GAM gives CaRuAsF(101) surface [P4/nmm] (10.8 Å thick film) a work function Φ of 3.92 eV.
DFT (PBEsol) gives the (100) surface of cobalt silicide CoSi [Pnma] (7.9 Å thick film) a work function Φ of 4.91 eV. Measurements on CoSi (P213) find a work function of 4.87 eV (polycrystal).
DFT (PBEsol) gives intermetallic SrCa₂Zn₂Ga₂(112̄0) surface [R3̄m] (9.0 Å thick film) a work function Φ of 3.33 eV.
EV93 predicts that intermetallic Rh₅Zn(101) surface [P4/mmm] (7.8 Å thick film) has a work function Φ of 3.94 eV.